In the lab, CdF2 (fluorite, Fm-3m) shows an electron affinity of 4 eV (single crystal, photoemission yield). revPBE+D3(BJ) gives cubic CdF$_{2}$(111) (film 15.9 angstroms in thickness) a CBM depth below vacuum of 5.00 eV.